a-InGaZnO₄ obtained at a quenching rate of 270 K ps⁻¹, O atom (bonded to 2 Ga and 1 Zn; 3.55 Å from the defect) at an O vacancy holding two H (charge 0; as two H on metals; the missing O was bonded to 2 In and 2 Zn; nearest metals Zn at 1.8 Å, Zn at 2.0 Å, In at 2.2 Å, Ga at 3.4 Å and Ga at 3.5 Å) / r2SCAN (remark: not checked against measurements; a learned potential made the glass; includes a lasting rearrangement of the glass; with the core hole its sign may differ) / initial-state O 1s binding-energy shift (relative to its element's mean in the defect-free film) -0.15 eV / initial-state O 1s binding-energy shift (relative to the same atom without the defect) -0.27 eV